Computed values

DFT-r2SCAN gives caesium dithionate [#186] a 5p orbital population per Cs atom (occupied states) of 6.0, a Cs 5p-band center vs. VBM (occupied states) of -5.83 eV, a 3p orbital population per S atom (occupied states) of 1.8, a S 3p-band center vs. VBM (occupied states) of -6.28 eV, a 2p orbital population per O atom (occupied states) of 4.9 and an O 2p-band center vs. VBM (occupied states) of -2.64 eV.
r2SCAN+rVV10 predicts that C8H11NO2S [P-1] has a 2p orbital population per C atom (occupied states) of 2.9, a C 2p-band center vs. VBM (occupied states) of -4.55 eV, a 1s orbital population per H atom (occupied states) of 0.6, a H 1s-band center vs. VBM (occupied states) of -5.46 eV, a 2p orbital population per O atom (occupied states) of 4.8 and an O 2p-band center vs. VBM (occupied states) of -3.77 eV.
r2SCAN+rVV10 gives C6H4BrNO2Pb [#15] a 2p orbital population per N atom (occupied states) of 3.5, a N 2p-band center vs. VBM (occupied states) of -4.51 eV, a 1s orbital population per H atom (occupied states) of 0.7, a H 1s-band center vs. VBM (occupied states) of -5.87 eV, a 6s orbital population per Pb atom (occupied states) of 1.9 and a Pb 6s-band center vs. VBM (occupied states) of -5.77 eV.
DFT-r2SCAN gives AgMn3Cr8S16 (silver manganese chromium sulfide) [#160] a 3p orbital population per S atom (occupied states) of 4.8 and an occupied S 3p band centre relative to EF of -3.26 eV.
DFT-r2SCAN gives RhAsP [#4] a 4d orbital population per Rh atom (occupied states) of 8.1, a Rh 4d-band center vs. VBM (occupied states) of -3.40 eV, a 4s orbital population per As atom (occupied states) of 1.7, an As 4s-band center vs. VBM (occupied states) of -11.20 eV, a 4p orbital population per As atom (occupied states) of 3.3 and an As 4p-band center vs. VBM (occupied states) of -3.71 eV.
r2SCAN+rVV10 predicts that C10H16ClN2S4Sb [#2] has a 2p orbital population per N atom (occupied states) of 3.2, a N 2p-band center vs. VBM (occupied states) of -5.64 eV, a 1s orbital population per H atom (occupied states) of 0.7, a H 1s-band center vs. VBM (occupied states) of -5.40 eV, a 5s orbital population per Sb atom (occupied states) of 1.9 and a Sb 5s-band center vs. VBM (occupied states) of -7.40 eV.
DFT-r2SCAN predicts that intermetallic Ru2AuZn9 [#123] has a 4d orbital population per Ru atom (occupied states) of 8.1, an occupied Ru 4d band centre relative to EF of -2.07 eV, a 5d orbital population per Au atom (occupied states) of 9.8, an occupied Au 5d band centre relative to EF of -5.36 eV, a 3d orbital population per Zn atom (occupied states) of 10 and an occupied Zn 3d band centre relative to EF of -7.71 eV.
DFT-r2SCAN predicts that ZrRhPdSn [F-43m] has a 4d orbital population per Zr atom (occupied states) of 2.9, an occupied Zr 4d band centre relative to EF of -3.03 eV, a 4d orbital population per Rh atom (occupied states) of 8.4, an occupied Rh 4d band centre relative to EF of -2.68 eV, a 4d orbital population per Pd atom (occupied states) of 9.3 and an occupied Pd 4d band centre relative to EF of -3.76 eV.